transition-state theory on r²SCAN+rVV10 predicts that methoxo(methyl)bis(methylcyclopentadienyl)hafnium adsorbed on a full inhibitor layer of ethanol (bound by EtOH + OH* → C2H5O* + H2O; 5.9 per nm²), less one molecule per cell, on a-HfO₂ (6.7 OH/nm²) (lateral cell area 1.19 nm², under 10 Pa of gas) (remark: not checked against measurements; one patch of a glass that a learned potential made; with estimated vibrations) has a log10 of the equilibrium site occupancy (fraction of sites) by the intact molecule at 250 °C, neglecting reactions of -6.6.
r²SCAN+rVV10 predicts that the reaction Hf(NMe2)4 → C8H23HfN4* + H* (by C-H scission; Hf(NMe2)4 = tetrakis(dimethylamido)hafnium) at a full inhibitor layer of pinacolborane (bound by HBpin → BC6H12O2* + ½ H2; 2.7 per nm²), less one molecule per cell, on bare W(110) surface (supercell area of 1.48 nm²) has a reacting C-H distance at the transition state of 1.53 Å, a reacting H-W distance at the transition state of 1.87 Å and a reacting C-W distance at the transition state of 2.30 Å.
r²SCAN+rVV10 predicts that the reaction Co(CO)3(NO) → O* + C3CoNO3* at a full inhibitor layer of aniline (bound by aniline → C6H6N* + ½ H2; 4.5 per nm²), less one molecule per cell, on clean TiN(100) (supercell area of 1.78 nm²) (remark: not checked against measurements) has an energy change of reaction from isolated reactants to adsorbed products of -2.00 eV.
ωB97M-V//r²SCAN+rVV10 with a CCSD(T) cluster correction predicts that the reaction OH* + Si(nBu)(OH)3 → C4H11O3Si* + H2O (Si(nBu)(OH)3 = butyltrihydroxysilane) on model SiOCH: methylated a-SiO₂, 2.8 Si-CH₃ nm⁻², 1.4 OH nm⁻² (supercell area of 1.45 nm²) (remark: r2SCAN+rVV10 missed its lab check on barriers; one patch of a glass that a learned potential made; the slab may have a lower form) has an ETS − E(separated reactants) of 0.47 eV.